{"formula": "cubic PbRa2", "sg": "Fm-3m", "xc": "HSE06", "calculated density [g/cm³]": 6.55, "signed distance to the hull of all other phases (positive above) [meV atom⁻¹]": 43}
{"formula": "rhombohedral Ti3MnMg2O8", "sg": "R-3m", "xc": "r2SCAN", "incompressibility [GPa]": 170}
{"formula": "monoclinic PbTeO3", "sg": "P21/c", "xc": "Boltzmann equation in r²SCAN", "mean relative spectral width of the phonon modes at room temperature from Boltzmann transport theory at the r²SCAN level [%]": 9.10}
{"formula": "orthorhombic VIn3Zn2O9", "sg": "Cmcm", "xc": "HSE06", "position of the strongest Raman peak (HSE06) [1/cm]": 842, "dS/dΩ of the strongest Raman line with ω > 50 cm⁻¹ (HSE06) [10⁻⁹ per cm and steradian]": 422.9, "HSE06 Raman efficiency summed over all non-longitudinal modes above 50 cm⁻¹ [10⁻⁹ per cm and steradian]": 839.9, "fraction of the total integrated Raman intensity in the strongest peak (HSE06) [%]": 50, "highest zone-centre vibrational wavenumber from HSE06, excluding the LO shift [1/cm]": 842}
{"formula": "Mg2Cu", "sg": "Fddd", "xc": "r²SCAN, for the best-conducting or the mean polarisation", "lowest plasmon energy for the most conductive or the average polarisation [eV]": 11.33}
{"formula": "LuTe3", "sg": "Cmcm", "case": "(010) surface", "xc": "r²SCAN+rVV10", "work function φ [eV]": 4.91}
{"formula": "cubic V4AlSe8", "sg": "F-43m", "xc": "r2SCAN", "net magnetic moment μ [μB per atom]": 0.54}
{"formula": "tetragonal W7N", "sg": "I4/m", "xc": "r2SCAN", "formation enthalpy [eV per atom]": 0.08}